Simulation summary

isolated slab with 12 metal-atom layers built from bulk ferroelectric Pca21 Hf0.5Zr0.5O2 in the (011) orientation, P ∥ c, alt. Hf/Zr planes, F⁻ ads. on (+) face, O swapped for F on (−) face, 1 each per 37 Å² | LDA on r²SCAN+rVV10 geometries (remark: not checked against measurements; rough, as the bare film leaves this phase) | energy change ΔE on adding charges to the faces of the bare film by uptake of HF and loss of H2O (per pair, negative when favoured): -2.696 eV
a free-standing (110) film of 2 cation layers cut from tetragonal (P42/nmc) ZrO2, indexed on a 3.6 × 3.6 × 5.2 Å cell, with 2 × (O replaced by 2 F) on each face per 26 Å² cell | r²SCAN+rVV10 (remark: not checked against measurements; the film left that phase as it relaxed, and what it became depends on the search; the bare film was held to its symmetry) | reaction energy relative to the bare film per O replaced by 2 F, consuming HF and releasing H2O (negative if favorable): -3.621 eV
a free-standing (110) film of 6 cation layers cut from tetragonal (P42/nmc) HfO2, indexed on a 3.6 × 3.6 × 5.2 Å cell, with 1 HF taken up on each face per 26 Å² cell | r²SCAN+rVV10 (remark: not checked against measurements; it may have no barrier to the lower form; the bare film was held to its symmetry; only metastable) | adsorption energy per HF relative to the bare film (negative if favorable): -2.585 eV